Calculated properties

Calculations on *CF2C(O)O → *CFC(O)O + *F over Ir(111) with r2SCAN+rVV10//rev-vdW-DF2 (remark: not checked against measurements) yield a ΔE_rxn (species adsorbed separately) of 0.06 eV.
With rev-vdW-DF2, we obtain for the reaction of adsorbed Ta(CH3CH(CH2)CH3)Br4 with adsorbed H to give adsorbed TaBr4 and CH3CH(CH3)CH3 on Al-terminated Al3Ta(110) (remark: this method puts whole depositions too far uphill) a ΔE_rxn (species adsorbed separately) of -1.77 eV.
With rev-vdW-DF2, we obtain for the reaction Si2H6* → SiH3SiH2* + H* on Ni/Si-terminated NiSi(111) precovered with 1.9 acac per nm² (1.54 nm² cell, acac: acetylacetonate) (remark: not checked against measurements) a ΔE_rxn (species adsorbed separately) of -1.01 eV.
Calculations on the reaction MoCp2H2 → MoH(C5H5)2* + H* (MoCp2H2 = bis(cyclopentadienyl)dihydridomolybdenum) at a full inhibitor layer of aniline (bound by aniline → C6H6N* + ½ H2; 2.0 per nm²), less one molecule per cell, on bare (110) face of tungsten (supercell area of 1.48 nm²) with optB88-vdW//r2SCAN+rVV10 (remark: not checked against measurements) yield an adsorbed-product state energy with respect to the isolated reactants of -3.95 eV.